compound  case  theory  remark  thermodynamic charge-state transition energy (+2/+1) measured from the valence band top of amorphous InGa3Zn2O8 [eV]  thermodynamic charge-state transition energy (+1/0) measured from the valence band top of amorphous InGa3Zn2O8 [eV]
interstitial O near the interface of amorphous HfO2 on amorphous InGa3Zn2O8  1.1 Å into the amorphous InGa3Zn2O8 from interface 1, bonded to 1 Hf + 1 O at charge +2, bonded to 1 Ga + 1 Hf + 1 In at charge -2  TASK  one site in one model; the glass itself may hold the carrier; the same calculation in HSE06 missed its lab check  0.54  0.82